Simulation summary

K2Cd2F2BrCl3 (Pm) by r²SCAN (remark: doubtful) → hole effective mass (harmonic mean over directions) 1.383 m0